{"formula": "MnTa2Se4(0 0 1) slab", "sg": "No. 12", "case": "top layer Se, then Mn and Ta", "xc": "r2SCAN", "E_vac − EF [eV]": 4.20}
{"formula": "ZrV2Ga4(1 1 0) slab", "sg": "No. 139", "case": "top layer Ga, then 2 V", "xc": "r2SCAN", "E_vac − EF [eV]": 4.89}
{"formula": "Ba2Cu3O5(0 0 1) slab", "sg": "No. 71", "case": "top layer Cu, then O", "xc": "r2SCAN", "E_vac − EF [eV]": 4.26}
{"formula": "Sr2InGa2", "sg": "C2/m", "case": "(001) surface, ending in SrGa over SrGa", "xc": "r2SCAN", "E_vac − EF [eV]": 2.67}
{"formula": "Ti5Mn3(1 0 0) slab", "sg": "No. 123", "case": "top layer Ti3Mn, then Ti2Mn2", "xc": "r2SCAN", "E_vac − EF [eV]": 3.66}
{"formula": "LaPdIn4(0 1 0) slab", "sg": "No. 63", "case": "top layer In, then La", "xc": "r2SCAN", "E_vac − EF [eV]": 3.88}
{"formula": "Ti4Cu2O", "sg": "Fd-3m", "case": "(110) surface, ending in Cu over 2 Ti", "xc": "r2SCAN", "E_vac − EF [eV]": 3.88}
{"formula": "SrZnSi(10-12) slab", "sg": "No. 194", "case": "top layer ZnSi, then 2 Sr", "xc": "r2SCAN", "E_vac − EF [eV]": 3.40}
{"formula": "LaYPt2Ga2(0001) slab", "sg": "No. 164", "case": "top layer La, then PtGa", "xc": "r2SCAN", "E_vac − EF [eV]": 2.86}
{"formula": "La6SbP2Se3(1 0 0) slab", "sg": "No. 12", "case": "top layer La2PSe, then La2PSe", "xc": "r2SCAN+rVV10", "E_vac − EF [eV]": 2.71}
{"formula": "Ba6Ru3O14(10-10) slab", "sg": "No. 143", "case": "top layer O, then O and Ba", "xc": "r2SCAN", "E_vac − EF [eV]": 3.01}
{"formula": "Ni3Pt4Sn(1 1 4) slab", "sg": "No. 139", "case": "top layer Ni3Pt4Sn, then Ni3Pt4Sn", "xc": "r2SCAN", "E_vac − EF [eV]": 4.91}